* O vacancy in amorphous In–Sn–O with a cation ratio In:Sn of 1:1: DD-PBE0 (remark: a learned potential made the glass; not checked against measurements; some of its traps are shallow in r2SCAN, and may ionise in a larger cell) std. dev. of the charge-state transition level ε(+2/0) over sites 0.37 eV, σ[ε(+2/0)] over sites, any downhill hops included for each charge state 0.23 eV, standard deviation among sites of the +2/0 charge transition level, both charge states confined to one site 0.27 eV
* substitutional chlorine impurity (Cl_O) in an amorphous oxide of In and Zn in the atomic ratio 1:5: HISS (remark: a learned potential made the glass; not checked against measurements; some sites trap no further electrons; some of its traps are shallow in r2SCAN, and may ionise in a larger cell) std. dev. of the charge-state transition level ε(+1/-1) over sites 0.50 eV
* an O vacancy in amorphous In-Mg oxide (In:Mg = 5:1): DD-PBE0 (remark: a learned potential made the glass; not checked against measurements; leaves out sites that trap nothing; some of its traps are shallow in r2SCAN, and may ionise in a larger cell) std. dev. of the charge-state transition level ε(+2/0) over sites 0.38 eV, σ[ε(+2/0)] over sites, any downhill hops included for each charge state 0.32 eV, standard deviation among sites of the +2/0 charge transition level, both charge states confined to one site 0.30 eV
* substitutional chlorine impurity (Cl_O) in an amorphous oxide of In and Ga in the atomic ratio 3:1: HSE06 (relaxed in HSE06) (remark: a learned potential made the glass; not checked against measurements; some sites trap no further electrons; some of its traps are shallow in r2SCAN, and may ionise in a larger cell) std. dev. of the charge-state transition level ε(+1/-1) over sites 0.47 eV
* H_i in a-In-Al-O (In:Al = 2:1): HSE06 (remark: a learned potential made the glass; not checked against measurements; the RPA puts such levels lower in energy) standard deviation over sites of the (+1/-1) transition level (only hydride configurations counted for charge -1) 0.17 eV
* H_i in a-Sn-Zn-O (Sn:Zn = 2:1): DD-PBE0 (remark: a learned potential made the glass; not checked against measurements; some of its traps are shallow in r2SCAN, and may ionise in a larger cell) std. dev. of the charge-state transition level ε(+1/-1) over sites 0.36 eV, σ[ε(+1/-1)] over sites, any downhill hops included for each charge state 0.32 eV
* missing oxygen atom in amorphous In-Sn-Zn oxide with In, Sn and Zn in the atomic ratio 3:1:2: HISS (remark: a learned potential made the glass; not checked against measurements; some of its traps are shallow in r2SCAN, and may ionise in a larger cell; leaves out sites that trap nothing; at some sites another trap is over 1 eV lower) std. dev. of the charge-state transition level ε(+2/0) over sites 0.28 eV, σ[ε(+2/0)] over sites, any downhill hops included for each charge state 0.31 eV, standard deviation among sites of the +2/0 charge transition level, both charge states confined to one site 0.26 eV